Calculated properties

an O vacancy with added N near the interface of amorphous SiO2 on amorphous InGaZnO4, 6.3 Å into the amorphous InGaZnO4 from interface 2 / HISS (remark: one site in one model; not checked against measurements) / N binding energy at fixed charge state q = 0 (free-atom reference, positive = bound) 3.90 eV